DFT results

* Cu2Ag3 [C2/m]: DFT-r2SCAN number of electrons in occupied 3d states per Cu atom 9.8, occupied Cu 3d band centre relative to E_F -2.78 eV, number of electrons in occupied 4d states per Ag atom 9.9, occupied Ag 4d band centre relative to E_F -4.89 eV
* Mn8Sn2B3 [Pmmn]: DFT-r2SCAN number of electrons in occupied 3d states per Mn atom 5.7, occupied Mn 3d band centre relative to E_F -2.69 eV, number of electrons in occupied 5s states per Sn atom 1.5, occupied Sn 5s band centre relative to E_F -8.34 eV, number of electrons in occupied 5p states per Sn atom 3.2, occupied Sn 5p band centre relative to E_F -3.70 eV
* LaZnAl [Pnma]: DFT-r2SCAN number of electrons in occupied 3p states per Al atom 2.6, occupied Al 3p band centre relative to E_F -2.01 eV
* RbLiUCl5 [C2/c]: r2SCAN+U number of electrons in occupied 4p states per Rb atom 6.0, VBM-referenced center of mass of the occupied Rb 4p partial DOS -11.39 eV, number of electrons in occupied 6d states per U atom 1.6, number of electrons in occupied 5f states per U atom 3.2, VBM-referenced center of mass of the occupied U 5f partial DOS -0.15 eV, number of electrons in occupied 3p states per Cl atom 5.5
* Co3Ru [P6_3/mmc]: DFT-r2SCAN number of electrons in occupied 3d states per Co atom 7.7, occupied Co 3d band centre relative to E_F -2.55 eV, number of electrons in occupied 4d states per Ru atom 7.5, occupied Ru 4d band centre relative to E_F -2.76 eV
* A15 Nb3Au: DFT-r2SCAN number of electrons in occupied 4d states per Nb atom 4.3, occupied Nb 4d band centre relative to E_F -2.08 eV, number of electrons in occupied 5d states per Au atom 9.4, occupied Au 5d band centre relative to E_F -5.71 eV
* Sc6SbP2S3 [C2/m]: DFT-r2SCAN number of electrons in occupied 3d states per Sc atom 1.9, occupied Sc 3d band centre relative to E_F -3.33 eV, number of electrons in occupied 5s states per Sb atom 1.5, occupied Sb 5s band centre relative to E_F -10.03 eV, number of electrons in occupied 5p states per Sb atom 4.0, occupied Sb 5p band centre relative to E_F -2.98 eV
* Ba2MgSb2 [Ibam]: r2SCAN+rVV10 number of electrons in occupied 5p states per Ba atom 6.0, VBM-referenced center of mass of the occupied Ba 5p partial DOS -13.59 eV, number of electrons in occupied 5s states per Sb atom 1.8, VBM-referenced center of mass of the occupied Sb 5s partial DOS -8.26 eV, number of electrons in occupied 5p states per Sb atom 5.0, VBM-referenced center of mass of the occupied Sb 5p partial DOS -1.36 eV
* Ba2Pt6AsP [R-3m]: DFT-r2SCAN number of electrons in occupied 5p states per Ba atom 6.0, occupied Ba 5p band centre relative to E_F -13.50 eV, number of electrons in occupied 5d states per Pt atom 9.1, occupied Pt 5d band centre relative to E_F -3.30 eV, number of electrons in occupied 4s states per As atom 1.6, occupied As 4s band centre relative to E_F -12.63 eV
* Ca3Fe2Ga2O10 [Pc]: r2SCAN+U number of electrons in occupied 2p states per O atom 5.1, VBM-referenced center of mass of the occupied O 2p partial DOS -2.27 eV
* Ti4IrZn [C2/m]: DFT-r2SCAN number of electrons in occupied 3d states per Ti atom 3.0, occupied Ti 3d band centre relative to E_F -1.57 eV, number of electrons in occupied 5d states per Ir atom 8.0, occupied Ir 5d band centre relative to E_F -3.68 eV, number of electrons in occupied 3d states per Zn atom 9.9, occupied Zn 3d band centre relative to E_F -7.40 eV
* Rb3CuHg2F9 [C2/m]: r2SCAN+U number of electrons in occupied 4p states per Rb atom 6.0, VBM-referenced center of mass of the occupied Rb 4p partial DOS -8.89 eV, number of electrons in occupied 3d states per Cu atom 9.1, VBM-referenced center of mass of the occupied Cu 3d partial DOS -3.23 eV, number of electrons in occupied 5d states per Hg atom 9.9, VBM-referenced center of mass of the occupied Hg 5d partial DOS -4.70 eV
* Cu2MnSb [P4/mmm]: DFT-r2SCAN number of electrons in occupied 3d states per Cu atom 9.8, occupied Cu 3d band centre relative to E_F -3.42 eV, number of electrons in occupied 3d states per Mn atom 5.7, occupied Mn 3d band centre relative to E_F -3.43 eV, number of electrons in occupied 5s states per Sb atom 1.7, occupied Sb 5s band centre relative to E_F -10.41 eV
* MgPdTeO6 [P-31c]: DFT-r2SCAN number of electrons in occupied 2p states per O atom 5.0, VBM-referenced center of mass of the occupied O 2p partial DOS -3.02 eV
* MgSb2Se4 [C2/m]: r2SCAN+rVV10 number of electrons in occupied 5s states per Sb atom 1.9, VBM-referenced center of mass of the occupied Sb 5s partial DOS -8.53 eV, number of electrons in occupied 5p states per Sb atom 2.5, number of electrons in occupied 4p states per Se atom 4.7, VBM-referenced center of mass of the occupied Se 4p partial DOS -2.70 eV
* ScCoRuSn [F-43m]: DFT-r2SCAN number of electrons in occupied 3d states per Sc atom 1.9, occupied Sc 3d band centre relative to E_F -2.60 eV, number of electrons in occupied 3d states per Co atom 7.9, occupied Co 3d band centre relative to E_F -2.17 eV, number of electrons in occupied 4d states per Ru atom 7.6, occupied Ru 4d band centre relative to E_F -2.51 eV
* Ca3AuO [Pm-3m]: DFT-r2SCAN number of electrons in occupied 5d states per Au atom 9.8, occupied Au 5d band centre relative to E_F -4.44 eV, number of electrons in occupied 2p states per O atom 5.5, occupied O 2p band centre relative to E_F -5.05 eV
* FrNaHgTe2 [Cmme]: r2SCAN+rVV10 number of electrons in occupied 5d states per Hg atom 9.9, VBM-referenced center of mass of the occupied Hg 5d partial DOS -6.62 eV, number of electrons in occupied 5s states per Te atom 1.9, VBM-referenced center of mass of the occupied Te 5s partial DOS -9.91 eV, number of electrons in occupied 5p states per Te atom 5.0, VBM-referenced center of mass of the occupied Te 5p partial DOS -0.98 eV
* MnRu3Al4 [I4/mmm]: DFT-r2SCAN number of electrons in occupied 3d states per Mn atom 5.6, occupied Mn 3d band centre relative to E_F -3.06 eV, number of electrons in occupied 4d states per Ru atom 7.7, occupied Ru 4d band centre relative to E_F -2.31 eV, number of electrons in occupied 3p states per Al atom 2.1, occupied Al 3p band centre relative to E_F -3.89 eV
* SnNbF7 [P21/m]: r2SCAN+rVV10 number of electrons in occupied 2p states per F atom 5.5, VBM-referenced center of mass of the occupied F 2p partial DOS -3.75 eV
* Y2SnS4 [C2/m]: r2SCAN+rVV10 number of electrons in occupied 4d states per Y atom 1.7, number of electrons in occupied 5s states per Sn atom 1.9, VBM-referenced center of mass of the occupied Sn 5s partial DOS -5.42 eV, number of electrons in occupied 5p states per Sn atom 1.5, number of electrons in occupied 3p states per S atom 4.7, VBM-referenced center of mass of the occupied S 3p partial DOS -2.84 eV
* C2HCl5 [P21/c]: r2SCAN+rVV10 number of electrons in occupied 2p states per C atom 2.9, number of electrons in occupied 1s states per H atom 0.7, VBM-referenced center of mass of the occupied H 1s partial DOS -5.60 eV, number of electrons in occupied 3p states per Cl atom 5.1, VBM-referenced center of mass of the occupied Cl 3p partial DOS -1.90 eV
* Hf2Co2Al [Cmmm]: DFT-r2SCAN number of electrons in occupied 5d states per Hf atom 3.1, occupied Hf 5d band centre relative to E_F -2.32 eV, number of electrons in occupied 3d states per Co atom 7.9, occupied Co 3d band centre relative to E_F -1.88 eV, number of electrons in occupied 3p states per Al atom 2.4, occupied Al 3p band centre relative to E_F -2.70 eV
* CuScSe2 [Pnma]: DFT-r2SCAN number of electrons in occupied 3d states per Cu atom 9.8, VBM-referenced center of mass of the occupied Cu 3d partial DOS -2.20 eV, number of electrons in occupied 3d states per Sc atom 1.7, number of electrons in occupied 4p states per Se atom 4.8, VBM-referenced center of mass of the occupied Se 4p partial DOS -3.32 eV
* Sr2Sn2Bi [P4/mbm]: r2SCAN+rVV10 number of electrons in occupied 5s states per Sn atom 1.6, occupied Sn 5s band centre relative to E_F -7.09 eV, number of electrons in occupied 5p states per Sn atom 3.4, occupied Sn 5p band centre relative to E_F -1.89 eV, number of electrons in occupied 6s states per Bi atom 1.9, occupied Bi 6s band centre relative to E_F -10.84 eV
* Sr3In2Sn2 [C2/m]: DFT-r2SCAN number of electrons in occupied 5s states per In atom 1.2, occupied In 5s band centre relative to E_F -5.99 eV, number of electrons in occupied 5p states per In atom 2.6, occupied In 5p band centre relative to E_F -2.25 eV, number of electrons in occupied 5s states per Sn atom 1.6, occupied Sn 5s band centre relative to E_F -7.09 eV
* Rb3Nd2TbO6 [C2/m]: DFT-r2SCAN number of electrons in occupied 4p states per Rb atom 5.9, VBM-referenced center of mass of the occupied Rb 4p partial DOS -9.92 eV, number of electrons in occupied 5d states per Nd atom 1.3, VBM-referenced center of mass of the occupied Nd 5d partial DOS -1.47 eV, number of electrons in occupied 5d states per Tb atom 1.3, VBM-referenced center of mass of the occupied Tb 5d partial DOS -1.44 eV
* Pt2PdAl [Fmmm]: DFT-r2SCAN number of electrons in occupied 5d states per Pt atom 9.0, occupied Pt 5d band centre relative to E_F -3.30 eV, number of electrons in occupied 4d states per Pd atom 9.3, occupied Pd 4d band centre relative to E_F -3.16 eV, number of electrons in occupied 3p states per Al atom 2.0, occupied Al 3p band centre relative to E_F -4.53 eV
* Sc2CoNi3 [R-3m]: DFT-r2SCAN number of electrons in occupied 3d states per Sc atom 2.0, occupied Sc 3d band centre relative to E_F -2.34 eV, number of electrons in occupied 3d states per Co atom 7.8, occupied Co 3d band centre relative to E_F -2.23 eV, number of electrons in occupied 3d states per Ni atom 8.8, occupied Ni 3d band centre relative to E_F -2.26 eV
* PbBi2Te2Se2 [R-3m]: r2SCAN+rVV10 number of electrons in occupied 6s states per Pb atom 1.9, VBM-referenced center of mass of the occupied Pb 6s partial DOS -7.54 eV, number of electrons in occupied 6p states per Pb atom 1.6, number of electrons in occupied 6s states per Bi atom 2.0, VBM-referenced center of mass of the occupied Bi 6s partial DOS -10.70 eV, number of electrons in occupied 6p states per Bi atom 2.5
* Cr2OSe [P2_1/m]: DFT-r2SCAN number of electrons in occupied 3d states per Cr atom 4.6, VBM-referenced center of mass of the occupied Cr 3d partial DOS -1.89 eV, number of electrons in occupied 2p states per O atom 5.1, VBM-referenced center of mass of the occupied O 2p partial DOS -5.47 eV, number of electrons in occupied 4p states per Se atom 4.8, VBM-referenced center of mass of the occupied Se 4p partial DOS -4.08 eV
* BaRh2Sn2 [P2_1/c]: DFT-r2SCAN number of electrons in occupied 5p states per Ba atom 6.0, occupied Ba 5p band centre relative to E_F -13.82 eV, number of electrons in occupied 4d states per Rh atom 8.6, occupied Rh 4d band centre relative to E_F -2.29 eV, number of electrons in occupied 5s states per Sn atom 1.5, occupied Sn 5s band centre relative to E_F -7.67 eV